Calculated properties

Task: estimate the r²SCAN result for Al3 Nd1 O7 Sr1 in Cmm2.
Answer: volume per atom 13.3 Å^3/atom

Task: estimate the r²SCAN result for B1 Cu2 In2 Pt4 in I4/mmm.
Answer: L* (CIELAB colour) 76, colour parameter a* -2, b* coordinate in CIELAB colour space -4 and CIELAB chroma C* 4

Task: estimate the r²SCAN result for Ge4 Mn4 Y1 Zr1 in P4/mmm.
Answer: average volume of yttrium atoms by Bader partitioning 15.7 Å3, average volume of zirconium atoms by Bader partitioning 16.4 Å3, average volume of manganese atoms by Bader partitioning 13.5 Å3 and average volume of germanium atoms by Bader partitioning 21.5 Å3

Task: estimate the r²SCAN result for Ge6 N1 Nb10 in P-31m.
Answer: imaginary part of the interband dielectric function at 3 eV 14 and imaginary part of the interband dielectric function at 5 eV 12

Task: estimate the r²SCAN result for Ni1 Pd1 Rh1 in Pmm2.
Answer: mean atoms-in-molecules (AIM) charge on Ni 0.21 e, mean atoms-in-molecules (AIM) charge on Rh -0.05 e and mean atoms-in-molecules (AIM) charge on Pd -0.15 e

Task: estimate the r²SCAN+rVV10 result for Au1 Ca1 Te3 Y1 in C2/m.
Answer: zz component of the Ca electric-field-gradient tensor in its principal axis system -1.49 ×10²¹ V/m², (V_xx − V_yy)/V_zz at the Ca site 0.57, modulus of the calcium nuclear quadrupole coupling e²Qq/h 1.47 MHz, highest-frequency Ca NQR line 0.305 MHz, zz component of the Y electric-field-gradient tensor in its principal axis system 2.41 ×10²¹ V/m² and (V_xx − V_yy)/V_zz at the Y site 0.09

Task: estimate the r²SCAN result for Lu4 O12 Zr3 in P-1.
Answer: effective mass of electrons at an angle of 8° to the crystallographic b axis 3.9 m_e, electron m* at 8° relative to the a–b plane normal 15 m_e and m_e* at 8° from a 42 m_e

Task: estimate the r²SCAN+U result for C1 Mn4 O13 Sr5 in Pm.
Answer: E_f -2.59 eV/atom

Task: estimate the r²SCAN+rVV10 result for Bi3 I4 La1 O4 in Amm2.
Answer: m*_h,b 0.48 m_e and hole effective mass along a 0.77 m_e

Q: What does r²SCAN shifted to the HSE06 gap give for Ca6 O15 Rh5 in R32?
A: The zero-frequency electronic refractive index is 2.73, the ε_∞ is 7.43, the long-wavelength birefringence is 1.213, the birefringence at 589 nm is 0.795, the lowest photon energy with direct absorption coefficient α_dir ≥ 1 μm⁻¹ is 1.49 eV and the calculated absorption threshold measured from the band-gap energy is 0.04 eV.

Task: estimate the r²SCAN with spin–orbit coupling result for Bi2 Cu1 S3 in P-1.
Answer: electronic band gap at the r2SCAN+SOC level 0.25 eV

Task: estimate the HSE result for H3 O3 Yb1 in R-3.
Answer: calculated direct gap E_g^dir 5.22 eV

Q: What does r²SCAN give for C1 Mg1 Sb1 Sc2 in P4/mmm?
A: The interband ε_2 averaged over 800–2500 nm is 9.9.

Q: What does r²SCAN+U give for B1 Fe1 O4 Zn1 in Pmc21?
A: The m*_h,b is 5.8 m_e, the hole effective mass along a is 9.5 m_e and the hole effective mass along [001] is 11 m_e.

Task: estimate the r²SCAN+U shifted to the HSE06 gap result for MnPd3O6 in Cmmm.
Answer: calculated absorption threshold measured from the band-gap energy 0.09 eV, lowest photon energy with direct absorption coefficient α_dir ≥ 10 μm⁻¹ 1.48 eV, linear absorption coefficient (direct transitions, 589 nm) 22 per μm and ideal solar conversion efficiency of a 0.5 micron thick PV cell without phonon-assisted absorption 27.8 %

Task: estimate the r²SCAN+rVV10 result for Au1 S3 Sb1 in P21/c.
Answer: average volume of gold atoms by Bader partitioning 19.5 Å3, average volume of antimony atoms by Bader partitioning 26.7 Å3 and average volume of sulfur atoms by Bader partitioning 26.7 Å3